Crystal; Symmetry; System; Method; Remark; Result
polar orthorhombic (Pca21) ZrO2 with Sr on 3.12% of the cation sites and Ta on 6.25% of the cation sites; -; stress-free, one quasi-random Zr29Ta2SrO64 cell; r2SCAN+rVV10; -; "theoretical density 6.282 g cm⁻³; effective polar optical phonon frequency 301 cm-1"
amorphous La2Si2O7; -; -; r2SCAN+rVV10; a learned potential made the glass; mass density, ρ 4.71 g cm⁻³
wurtzite AlN alloyed with Li and Ti at 2.08% and 4.17% of the cation sites, respectively; -; stress-free, one quasi-random Al45Ti2LiN48 cell; r2SCAN+rVV10; -; "theoretical density 3.290 g cm⁻³; effective polar phonon frequency normal to the c axis 665 cm-1; effective frequency of polar phonons polarised along c 600 cm-1"
TiAl; P4/mmm; randomly placed Al atoms on Ti sites, 5.9 per 100 lattice sites, or 12% of the Ti sites; PBEsol; -; "calculated density 3.81 g cm⁻³; volume change relative to the perfect crystal with the same number of lattice sites (uncertainty at least 0.5 percentage points) 0.0 %"
tetragonal (P42/nmc) ZrO2 with Ba on 3.12% of the cation sites and compensating vacancies on 1.56% of the O sites; -; clamped to the polar phase's (111) plane at +2% biaxial strain, in its own lowest orientation, one quasi-random Zr31BaO63 cell; r2SCAN+rVV10; the tetragonal cell is distorted, and is tetragonal only on average; "theoretical density 5.959 g cm⁻³; effective polar optical phonon frequency 236 cm-1"
Sc-substituted wurtzite AlN (33.3% of all cation sites) with neighboring c-plane cation layers filled one by one; -; stress-free, Al32Sc16N48 cell; r2SCAN+rVV10; -; "theoretical density 3.358 g cm⁻³; effective polar phonon frequency normal to the c axis 604 cm-1; effective frequency of polar phonons polarised along c 552 cm-1"
wurtzite ZnO with Cd on 41.7% of the cation sites; -; stress-free, one quasi-random Zn28Cd20O48 cell; r2SCAN+rVV10; -; theoretical density 6.287 g cm⁻³
wurtzite GaN doped with 25% Y on the cation sites; -; stress-free, one quasi-random Ga36Y12N48 cell; r2SCAN+rVV10; -; "theoretical density 5.774 g cm⁻³; effective polar phonon frequency normal to the c axis 499 cm-1; effective frequency of polar phonons polarised along c 427 cm-1"
Hf-doped wurtzite GaN with Hf on 18.8% of cation sites and charge-compensating vacancies on 6.25% of cation sites; -; stress-free, one quasi-random Ga36Hf9N48 cell; r2SCAN+rVV10; -; "theoretical density 6.977 g cm⁻³; effective polar phonon frequency normal to the c axis 528 cm-1; effective frequency of polar phonons polarised along c 397 cm-1"
tetragonal HfO2 (P42/nmc) with cation sites 3.12% occupied by Sn and O sites 3.12% vacant, uncompensated; -; stress-free, one quasi-random Hf31SnO62 cell; r2SCAN+rVV10; -; theoretical density 10.421 g cm⁻³
wurtzite GaN doped with 8.33% Fe on the cation sites; -; stress-free, one quasi-random Ga44Fe4N48 cell; r2SCAN+rVV10; -; "theoretical density 6.043 g cm⁻³; effective polar phonon frequency normal to the c axis 551 cm-1; effective frequency of polar phonons polarised along c 527 cm-1"
polar orthorhombic (Pca21) HfO2 with Sc on 6.25% of the cation sites and compensating vacancies on 1.56% of the O sites; -; (001) film at +1% biaxial strain, one quasi-random Hf30Sc2O63 cell; r2SCAN+rVV10; -; "theoretical density 9.965 g cm⁻³; effective polar optical phonon frequency 300 cm-1"